DFT results

When a sheet of CrSeI (Pmmn) (3 layers) is calculated with PBEsol+DMFT, the max. long-lived d moment (PM state) is 3.278 μB and the largest instantaneous d-shell magnetic moment is 3.474 μB.
We ran rVV10 on Ce on the Ta site (site 2 of 2) in 6R-TaS₂ (R3m) (1 in 8) and found that its D(E) averaged from about 0.4 eV below to about 0.4 eV above E_F is 0.608 states/eV per atom.
When Sc₅P₄O (I4) is calculated with SCAN, the D(E) averaged from about 0.4 eV below to about 0.4 eV above E_F is 0.203 states/eV per atom.
When a neutral As vacancy (site 1 of 2) in Y6As3TeS2 (C2/m) (36-atom cell, from the pure elements) is calculated with HSE06 hybrid DFT (remark: doubtful: it includes the strain energy of another functional's geometry), the formation energy is 4.20 eV.
When a neutral Bi-on-Te antisite defect (site 3 of 8) in Bi₂Sb₄SeTe₈ (P3m1) (45-atom cell, from the pure elements) is calculated with rVV10, the formation energy is 1.10 eV.
We ran PET-OMat-S (machine-learned potential) on Hg₄Cd₄TeS₇ (P1) and found that its formation energy is -0.36 eV/atom.
We ran HSE06 hybrid DFT on Ca₂RbCsH₆ (Fm3̄m) and found that its computed bandgap energy is 4.39 eV.
We ran r2SCAN meta-GGA on a neutral Ge-on-N antisite defect in Ta₃GeN (Cmcm) (30-atom cell) and found that its mean outward relaxation of the nearest neighbours around the defect is 0.194 Å and its largest atomic shift in the host crystal is 0.235 Å.
When Si on the As site in Sc₄AsSe₃ (I4/mmm) (1 in 4) is calculated with r2SCAN meta-GGA, the substitution energy is 1.27 eV.
When the (1 1 0) surface of CrTi₂Zr₂N₅ (I4/mmm) (6.6 Å film) is calculated with HSE06 hybrid DFT (remark: doubtful: it includes the strain energy of another functional's geometry), the E_surf is 1.15 J m-2.
We ran r²SCAN+D3(BJ) on MoWS₃Se (Imm2) and found that its unit-cell parameter a is 3.201 Å, its unit cell dimension b is 25.19 Å and its lattice constant c is 5.537 Å.
When a neutral vacant Hf site (3-fold site) in Hf₄C₃S (R3̄m) (32-atom cell) is calculated with HISS, the D(E) averaged from about 0.4 eV below to about 0.4 eV above E_F is 0.099 states/eV per atom.
We ran PBEsol+DMFT on VPt3Te8 (P-3m1) and found that its max. long-lived d moment (PM state) is 2.492 μB and its largest instantaneous d-shell magnetic moment is 2.829 μB.
We ran DFT (PBEsol) on InNi₂La (Pmma) and found that its mean atomic volume is 18.7 Å^3/atom.
When IrRh2Co3Ni2 (C2/m) is calculated with r2SCAN meta-GGA, the formation energy is 0.02 eV/atom.
We ran r2SCAN meta-GGA on a neutral Mo vacancy in V3Mo (Fm-3m) (32-atom cell, V-rich) and found that its formation energy is 3.30 eV.